DFT results

crystal, system, functional, remark, mean length of the stretching bonds [Å]
Si(100)-(2×1) with the dangling bond of each dimer atom saturated by H, "band of the antisymmetric C-H stretch of CH3 bonded to C (2 modes per cell) at the reacting site after the step Si-H* + Ru(EtCp)(dmpd) → Si-Ru(EtCp)* + Hdmpd (dmpd = 2,4-dimethylpentadienyl), 1.2 nm² surface cell", rev-vdW-DF2, the product may have lower forms, 1.102